First-principles data

- LaY2Mg (R-3m): DFT-r2SCAN density 4.43 g/cm³, energy above competing phases 102 meV/atom, cohesive energy 3.43 eV/atom, states at Fermi level 0.90 per eV per atom